{"formula": "the gas-phase reaction Mo(NtBu)2Br2 → Mo(NtBu)2Br + Br", "xc": "a collision-limit estimate on ωB97M(2)//PBE0-D3(BJ)", "remark": "not checked against measurements", "upper bound on log10(k∞/s⁻¹) at 200 °C": -22.1, "upper bound on log10(k∞/s⁻¹) at 300 °C": -15.2, "upper bound on log10(k∞/s⁻¹) at 400 °C": -10.3}
{"formula": "gas-phase reaction Si(SH)4 → Si(SH)3 + SH", "xc": "a collision-limit estimate on ωB97M(2)//PBE0-D3(BJ)", "remark": "not checked against measurements", "upper bound on log10(k∞/s⁻¹) at 200 °C": -22.0, "upper bound on log10(k∞/s⁻¹) at 300 °C": -15.0, "upper bound on log10(k∞/s⁻¹) at 400 °C": -10.1}
{"formula": "gas-phase reaction SnF4(C2H4) → SnF4 + C2H4", "xc": "a collision-limit estimate on PBE0-D3(BJ)", "remark": "not checked against measurements; a ligand is only loosely held", "upper bound on log10(k∞/s⁻¹) at 200 °C": 12.7}
{"formula": "the gas-phase reaction Ir(CO)3(NO) → Ir(CO)2(NO) + CO", "xc": "a collision-limit estimate on PBE0-D3(BJ)", "remark": "not checked against measurements", "upper bound on log10(k∞/s⁻¹) at 200 °C": 3.5, "upper bound on log10(k∞/s⁻¹) at 300 °C": 6.1, "upper bound on log10(k∞/s⁻¹) at 400 °C": 7.9}